Calculated properties

According to PBEsol with Hubbard-I f levels, EuCN2 (#58) has a computed E_g in the Hubbard-I limit (zero or 4f-level-limited) of 2.2 eV. At the r2SCAN+rVV10 level, rhombohedral perovskite CsGeBr3 shows an elastic shear modulus of 10 GPa and a Young's modulus (Y) of 24 GPa.